DFT results

According to TASK, orthorhombic ordered AlAs₀.₅Sb₀.₅ (Pmn2₁) has an electron effective mass of 0.33 m_e. At the HSE03 level, orthorhombic ordered Al₀.₅Ga₀.₅P₀.₂₅As₀.₂₅Sb₀.₅ (Amm2) shows an electron effective mass of 0.15 m_e. At the r2SCAN level, tetragonal ordered InP₀.₅As₀.₅ (I4̄2d) shows an electron effective mass of 0.04 m_e. At the HSE06 level, MgPb2SnTe4 (P2/m) (remark: doubtful) shows an electron effective mass of 0.22 m_e. According to r2SCAN+D3(BJ), Sb2SeS3 (Cm) has an electron effective mass of 0.29 m_e. According to r2SCAN, monoclinic In₂PbBr₂I₂ (C2/m) has an electron effective mass of 0.54 m_e. According to r2SCAN, RbAuSeS (Pmc21) has an electron effective mass of 0.65 m_e. According to PBEsol, tetragonal In₂S₂Se (I4₁md) has an electron effective mass of 0.25 m_e. At the mTASK level, Ba3BeN2O (P4/mmm) shows an electron effective mass of 0.75 m_e. According to N12, rhombohedral ordered Cd₀.₄Zn₀.₆S₀.₄Te₀.₆ (R3m) (remark: doubtful: the gap is so narrow that the bands may be inverted) has an electron effective mass of 0.09 m_e. At the MS-PBEl level, Ba2C2Te (C2/m) shows an electron effective mass of 0.51 m_e. According to r2SCAN+rVV10, NaHSe (Amm2) has an electron effective mass of 0.28 m_e. At the LDA level, monoclinic SnPbCdO₂Cl₂ (Cm) shows an electron effective mass of 0.48 m_e. At the PBEsol level, rhombohedral La₂PbTiO₆ (R3̄) (remark: doubtful) shows an electron effective mass of 2.54 m_e. At the r2SCAN level, cubic ordered AgI₀.₇₅Cl₀.₂₅ (Pm3̄m) shows an electron effective mass of 0.31 m_e. At the r2SCAN level, monoclinic ordered HfSe₁.₇₅S₀.₂₅ (Cm) (remark: doubtful) shows an electron effective mass of 0.56 m_e.